Calculated properties

[r2SCAN+rVV10] CsAuBr4 (space group P21/c): electric field gradient V_zz at Au = 4.70 ×10²¹ V/m², η of the EFG at Au = 0.52
[DFT-r2SCAN] Sr2Au3Ga6 (space group P-62m): electric field gradient V_zz at Au = -10.9 ×10²¹ V/m², η of the EFG at Au = 0.50
[DFT-r2SCAN] Ti6AuGa5 (space group Immm): electric field gradient V_zz at Au = -24.0 ×10²¹ V/m², η of the EFG at Au = 0.09, abs(C_Q) for Au = 318 MHz, highest NQR transition frequency for Au = 159 MHz
[DFT-r2SCAN] Ba8RhAgAu2 (space group P2/m): electric field gradient V_zz at Au = 6.32 ×10²¹ V/m², η of the EFG at Au = 0.31
[DFT-r2SCAN] Pd5Cu4Au (space group P4/mmm): electric field gradient V_zz at Au = 0.32 ×10²¹ V/m², η of the EFG at Au = 0.00, abs(C_Q) for Au = 4.30 MHz, highest NQR transition frequency for Au = 2.15 MHz
[r2SCAN+rVV10] PtTe2 (space group R-3m): electric field gradient V_zz at Pt = 8.14 ×10²¹ V/m², η of the EFG at Pt = 0.00
[DFT-r2SCAN] CrIrP (space group Pnma): electric field gradient V_zz at Ir = -9.45 ×10²¹ V/m², η of the EFG at Ir = 0.86
[DFT-r2SCAN] Nb3AuC2 (space group P63/mmc): electric field gradient V_zz at Au = -30.5 ×10²¹ V/m², η of the EFG at Au = 0.00, abs(C_Q) for Au = 404 MHz, highest NQR transition frequency for Au = 202 MHz
[DFT-r2SCAN] BaNiIrGe2 (space group I-4m2): electric field gradient V_zz at Ir = 3.66 ×10²¹ V/m², η of the EFG at Ir = 0.00, abs(C_Q) for Ir = 72.2 MHz, highest NQR transition frequency for Ir = 36.1 MHz
[DFT-r2SCAN] Ir4Pt (space group Immm): electric field gradient V_zz at Pt = 1.54 ×10²¹ V/m², η of the EFG at Pt = 0.95
[DFT-r2SCAN] Zr5AuSb3 (space group P63/mcm): electric field gradient V_zz at Au = 3.86 ×10²¹ V/m², η of the EFG at Au = 0.00, abs(C_Q) for Au = 51.0 MHz, highest NQR transition frequency for Au = 25.5 MHz
[DFT-r2SCAN] SrIrAl5 (space group P4/mmm): electric field gradient V_zz at Ir = 2.23 ×10²¹ V/m², η of the EFG at Ir = 0.00
[DFT-r2SCAN] SrIr2Al2 (space group I4/mmm): electric field gradient V_zz at Ir = -7.65 ×10²¹ V/m², η of the EFG at Ir = 0.00
[DFT-r2SCAN] Sr2MgAu2 (space group Immm): electric field gradient V_zz at Au = 16.6 ×10²¹ V/m², η of the EFG at Au = 0.31, abs(C_Q) for Au = 219 MHz, highest NQR transition frequency for Au = 112 MHz
[DFT-r2SCAN] ScAuGaAl (space group Pmmm): electric field gradient V_zz at Au = -5.83 ×10²¹ V/m², η of the EFG at Au = 0.39
[DFT-r2SCAN] Hf2RhAu (space group P4/mmm): electric field gradient V_zz at Hf = 0.88 ×10²¹ V/m², abs(C_Q) for Hf = 71.8 MHz, highest NQR transition frequency for Hf = 15.4 MHz, electric field gradient V_zz at Rh = -0.42 ×10²¹ V/m²